Calculated properties

According to GGA-PBEsol, Cu4C4N4SeS3 in Cm has an energy of mixing from CuCNS and CuCNSe in the P63mc structure of 2.696 meV/atom and a hole mass (harmonic mean over directions) of 0.664 m_e.